Computed values

Calculations on YPt2Cu (space group I4/mmm, No. 139) with MS-PBEl (remark: doubtful: it includes the strain energy of another functional's geometry) yield an enthalpy of formation of -0.73 eV/atom.

Calculations on a neutral N vacancy in Ti2N (space group P-3m1, No. 164) (27 atoms per supercell) with PBEsol yield a density of states within about 0.4 eV of the Fermi energy of 0.838 states/eV per atom.

With HSE06, we obtain for the (11-20) surface plane of Ti2GaC (space group R-3m, No. 166) (6.1 Å thick film) a vacuum work function of 3.30 eV.

With r2SCAN, we obtain for FrRbK2Br2Cl2 (space group P2/m) an average distance d_avg from Cl to the 6 nearest atoms of 3.383 Å and an average distance d_avg from Br to the 6 nearest atoms of 3.381 Å.

Calculations on As replacing N (5-fold site) in Mg2ZnBN3 (space group P6_3/mmc, No. 194) (doped with 16.7% arsenic) with RS-DDH yield a calculated ε(lowest unoccupied) − ε(highest occupied) of 0.000 eV.

With PBEsol, we obtain for neutral interstitial W in Ba2La2ZnW2O12 (space group R-3, No. 148) (38 atoms per supercell) (remark: doubtful: the cell isn't fully relaxed) a total magnetic moment per cell of 1.466 Bohr magnetons and a largest local magnetic moment (spin contribution) of 0.990 Bohr magnetons.

Calculations on the (010) surface plane of LaPd2Sn2 (space group C2/m, No. 12) (6.8 Å thick film) with r2SCAN+SOC (remark: doubtful: it includes the strain energy of another functional's geometry) yield a specific surface energy of 1.21 J m-2.

Calculations on ordered In0.25Ga0.125Al0.625As (space group Pm, No. 6) with r2SCAN yield a lattice parameter a of 7.084 Å, a length of lattice vector b of 4.085 Å and a unit-cell edge length c of 13.55 Å.

With LDA, we obtain for the (11-20) surface plane of GaBAs2 (space group P3m1, No. 156) (14.6 Å thick film) (remark: doubtful) a vacuum work function of 4.53 eV.

Calculations on a neutral Pt-on-Ta antisite in TiTaCo4Pt2 (space group Pmm2) (32-atom cell, from the pure elements) with PBEsol yield a defect formation enthalpy ΔH_f of 2.42 eV.

With HISS, we obtain for the (10-10) surface of LiYCu2P2 (space group P-3m1) (6.8 Å film) (remark: doubtful: it includes the strain energy of another functional's geometry) a specific surface energy of 1.55 J m-2.

Calculations on Ti replacing Nb in 1T-NbTe2 (site fraction 1/9) with r2SCAN+D3(BJ) yield a density of states within about 0.4 eV of the Fermi energy of 0.575 states/eV per atom.

Calculations on the (001) surface plane of Sc5Ga2N7 (space group C2/m, No. 12) (13.7 Å thick film) with HSE06 yield a specific surface energy of 2.04 J m-2.

With PBEsol, we obtain for the (010) surface plane of CaMn2Bi2 (space group P2_1/m, No. 11) (8.1 Å thick film) (remark: not the ground state) a vacuum work function of 3.72 eV.

Calculations on a free-standing 2D crystal of CdMn2Br6 (space group P-31m, No. 162) (1 layer thick) with r2SCAN+rVV10 yield a largest local magnetic moment (spin contribution) of 4.614 Bohr magnetons.

Calculations on Cd10S2Te3Se5 (space group Pm) with PET-OMat-S (machine-learned potential) yield an enthalpy of formation of -0.56 eV/atom.

With LDA, we obtain for Se replacing F (site 5 of 6) in AuAs2F12 (space group P-1, No. 2) (site fraction 1/24) (remark: doubtful: it includes the strain energy of another functional's geometry) an energy of substitution of 2.68 eV.

With PBEsol, we obtain for the (10-10) surface plane of LuRhSn (space group P-62m, No. 189) (19.5 Å thick film) a vacuum work function of 3.89 eV.

With PET-OMat-S+D3(BJ) (machine-learned potential), we obtain for Ga10Al6PSe13S2 (space group P3m1) (middle pair) a defect pairing energy (negative when pairing is favourable) of 0.106 eV.

Calculations on a neutral C interstitial in PtCu3Zn4 (space group Pmma) (32-atom cell) with r2SCAN yield a largest displacement of a host atom of 0.327 Å.

With PET-OMAD-S (machine-learned potential), we obtain for the (110) surface plane of Hf4NbC2N3 (space group I4mm, No. 107) (6.8 Å thick film) a specific surface energy of 1.58 J m-2.

Calculations on Br replacing S in stannite Cu2HgGeS4 (space group I-42m, No. 121) (site fraction 1/16) with LDA yield a calculated ε(lowest unoccupied) − ε(highest occupied) of 0.000 eV.

With r2SCAN, we obtain for the (11-20) surface plane of ordered GeS0.2Se0.6Te0.2 (space group R3m, No. 160) (5.9 Å thick film) an ionization potential (IP) of 5.31 eV.

Calculations on As replacing O (next to 1 Te) in gamma-TeO2 (space group P2_12_12_1, No. 19) (site fraction 1/16) with PBEsol+SOC yield a total magnetic moment per cell of 0.998 Bohr magnetons, a largest local magnetic moment (spin contribution) of 0.370 Bohr magnetons and a maximum on-site orbital magnetic moment (absolute value) of 0.016 Bohr magnetons.